## RuTiV2 (space group F-43m, cubic), at 9 GPa
HSE06 results
volume per atom: 13.1 Å³/atom

## CuPt6Sc (space group P4/mmm, tetragonal)
r²SCAN results
density of states N(E) averaged over approximately EF ± 0.2 eV: 0.891 states/eV per atom

## CuNi2Zn4 (space group I4/mmm, tetragonal)
GGA-PBEsol results
ΔHf: -0.14 eV/atom

## AlO4P (space group P21, monoclinic)
HSE06 results
computed E_gap: 7.33 eV
measured: AlO4P (phase not stated): optical gap = 8.1 eV

## TlCdBiCl6 (space group P312)
GGA-PBEsol results
lowest optical phonon frequency at Γ (imaginary shown as negative): 27.14 cm^-1
average high-frequency dielectric constant: 3.746
isotropically averaged refractive index n(λ → ∞): 1.935
optical birefringence (extraordinary minus ordinary): -0.089

## Mg4SSeTe2 (space group Cm, monoclinic)
HSEsol results
bulk elastic modulus: 45 GPa

## H2SeSr2 (space group I4/mmm, tetragonal)
r²SCAN results
lowest optical phonon frequency at Γ (imaginary shown as negative): 98.98 cm^-1
average high-frequency dielectric constant: 4.556
isotropically averaged refractive index n(λ → ∞): 2.134
optical birefringence (extraordinary minus ordinary): 0.002

## ordered Sn0.125Ge0.625Si0.25 (space group P3m1, trigonal)
r²SCAN results
unit-cell parameter a: 4.037 Å
cell length c: 13.30 Å
density: 4.759 g/cc
average nearest-neighbour interatomic distance: 2.444 Å

## AsGd2O2 (space group I4/mmm, tetragonal)
r²SCAN results
lowest optical phonon frequency at Γ (imaginary shown as negative): 68.57 cm^-1

## InTaO4 (space group F-43m)
HSE06 results
unit-cell parameter a: 8.887 Å
density: 3.405 g/cc
average nearest-neighbour interatomic distance: 1.864 Å

## H2ILa (space group P-3m1, trigonal)
PET-MAD-S 1.6+D3(BJ) (machine-learned potential) results
c44: 8.29 GPa
Voigt-Reuss-Hill Poisson ratio ν_VRH: 0.242

## IrRhW2 (space group P4/mmm, tetragonal)
GGA-PBEsol results
volume per atom: 14.6 Å³/atom